Simulation summary

Calculations on a two-dimensional (2D) nanosheet of boron monoselenide (bilayer, 180° twist, Se on top of Se) with DFT-LDA yield a VBM depth below vacuum of 5.78 eV.
Calculations on CaLaCu2Si2Ge2 [#8] (2/2 superlattice) with HSE06 hybrid DFT yield a near-Fermi-level density of states (DOS, window half-width ≈ 0.4 eV) of 0.238 states/eV per atom.